Task: estimate the VASP (LDA) result for an atom of thallium dislodged from its site in a GaAs lattice held at +2% strain.
Answer: threshold displacement energy (TDE) 10.7 eV, knock-on threshold electron energy 620 keV, return barrier 0.143 eV and relaxation volume Ω_rel of the pair 0.199 Å³

Q: What does VASP (LDA) give for an atom of mercury dislodged from its site in an InAs lattice held at −2% strain?
A: The threshold displacement energy (TDE) is 7.22 eV, the knock-on threshold electron energy is 456 keV, the return barrier is 0.333 eV and the relaxation volume Ω_rel of the pair is -19.8 Å³.

Task: estimate the VASP (LDA) result for Cd knocked out of GaSb at −1% strain.
Answer: threshold displacement energy (TDE) 6.38 eV, knock-on threshold electron energy 260 keV, return barrier 0.257 eV and relaxation volume Ω_rel of the pair -16.3 Å³

Task: estimate the PBEsol Born-Oppenheimer dynamics result for an atom of zinc dislodged from its site in a GaP lattice held at −2% strain.
Answer: threshold displacement energy (TDE) 6.48 eV

Task: estimate the PBEsol Born-Oppenheimer dynamics result for an atom of mercury dislodged from its site in a GaSb lattice held at −1% strain.
Answer: threshold displacement energy (TDE) 4.52 eV

Task: estimate the VASP (LDA) result for In knocked out of AlAs at +2% strain.
Answer: threshold displacement energy (TDE) 10.1 eV, Frenkel pair energy 5.25 eV, return barrier 0.317 eV and relaxation volume Ω_rel of the pair -1.86 Å³

Task: estimate the PBEsol Born-Oppenheimer dynamics result for an atom of cadmium dislodged from its site in a GaP lattice held at +1% strain.
Answer: threshold displacement energy (TDE) 6.74 eV

Q: What does VASP (LDA) give for Ge knocked out of GaAs at +2% strain?
A: The threshold displacement energy (TDE) is 8.06 eV, the return barrier is 0.552 eV and the relaxation volume Ω_rel of the pair is 2.75 Å³.

Task: estimate the DFT code (PBE, frozen lattice) result for Ga knocked out of GaAs at +1% strain.
Answer: threshold displacement energy (TDE) 7.45 eV, knock-on threshold electron energy 198 keV, Frenkel pair energy 6.18 eV and return barrier 1.27 eV

Q: What does our DFT code (PBE, frozen lattice) give for Si recoil in −2.5%-strained Si?
A: The threshold displacement energy (TDE) is 8.69 eV and the return barrier is 0.816 eV.

Task: estimate the VASP (LDA) result for In knocked out of GaP at −1% strain.
Answer: threshold displacement energy (TDE) 13.5 eV, Frenkel pair energy 5.90 eV, return barrier 0.419 eV and relaxation volume Ω_rel of the pair -5.34 Å³

Q: What does VASP (LDA) give for Zn displaced from its lattice site in GaAs?
A: The threshold displacement energy (TDE) is 5.76 eV, the knock-on threshold electron energy is 150 keV, the Frenkel pair energy is 3.36 eV and the return barrier is 0.217 eV.

Task: estimate the VASP (LDA) result for an atom of tin dislodged from its site in a GaAs lattice held at +2% strain.
Answer: threshold displacement energy (TDE) 11.0 eV, Frenkel pair energy 5.31 eV, return barrier 0.412 eV and relaxation volume Ω_rel of the pair 2.53 Å³

Task: estimate the DFT code (PBE, frozen lattice) result for an atom of thallium dislodged from its site in a GaSb lattice held at +0.3% strain.
Answer: threshold displacement energy (TDE) 7.02 eV, knock-on threshold electron energy 453 keV, Frenkel pair energy 5.12 eV and return barrier 1.90 eV